Computed values

According to hybrid DFT (HSE06), Co substituting for Cu in YCuBC [P4/nmm] (1 in 8) (remark: doubtful: a missing or small moment may come from starting with too little spin, or none) has a density of states within about 0.4 eV of the Fermi energy of 0.180 states/eV per atom. At the DFT (PBEsol) level, Mg2MnPd3 [P-3m1] (remark: not the ground state) shows a density of states within about 0.4 eV of the Fermi energy of 0.455 states/eV per atom, a spin polarisation of the electronic states near the Fermi level of -23.01 % and a maximum site-projected spin moment of 3.947 Bohr magnetons. According to AM05, TaNb₉C₅ [P3m1] has a density of states within about 0.4 eV of the Fermi energy of 0.488 states/eV per atom. At the optPBE-vdW level, YNpSb₂ [P4/mmm] shows a density of states within about 0.4 eV of the Fermi energy of 1.554 states/eV per atom, a spin polarisation of the electronic states near the Fermi level of 89.48 % and a maximum site-projected spin moment of 3.752 Bohr magnetons. At the hybrid DFT (HSE06) level, Ni substituting for Si (site 1 of 2) in LaYRh4Si4 [Cmmm] (1 in 12) shows a density of states within about 0.4 eV of the Fermi energy of 0.334 states/eV per atom. According to DFT (r2SCAN), a neutral vacancy on the Nb sublattice (8-fold site) in Nb₂Te₃ [P2₁/m] (30-site supercell) has a density of states within about 0.4 eV of the Fermi energy of 0.503 states/eV per atom. At the hybrid DFT (HSE06) level, a neutral Si vacancy in YCuSi [P4/nmm] (24-atom cell) shows a density of states within about 0.4 eV of the Fermi energy of 0.367 states/eV per atom. According to DFT (PBEsol), Sn at the Sb position in Hf₆InSb [Pm3̄] (1/4 substitution) has a density of states within about 0.4 eV of the Fermi energy of 1.064 states/eV per atom. According to optB88-vdW, a neutral vacancy on the Ru sublattice (site 2 of 3) in Ru₇IrSi₈ [Fmmm] (32-site supercell) (remark: doubtful) has a density of states within about 0.4 eV of the Fermi energy of 0.200 states/eV per atom. According to DFT (PBEsol), IrCo₂ [P3̄m1] (remark: not the ground state) has a density of states within about 0.4 eV of the Fermi energy of 1.162 states/eV per atom, a spin polarisation of the electronic states near the Fermi level of -17.98 % and a maximum site-projected spin moment of 1.710 Bohr magnetons. At the DFT (PBEsol) level, a neutral vacancy on the Sn sublattice (site 2 of 3) in Sn₃Ge₇Si₂ [Cm] (36-site supercell) shows a density of states within about 0.4 eV of the Fermi energy of 0.226 states/eV per atom. According to HISS, a neutral vacancy on the N sublattice in SrRh₂B₂N [I4/mmm] (30-site supercell) has a density of states within about 0.4 eV of the Fermi energy of 0.152 states/eV per atom.